BeZn3Se3Te [Pmm2] by GGA-PBEsol -> ΔE_f -0.6 eV atom⁻¹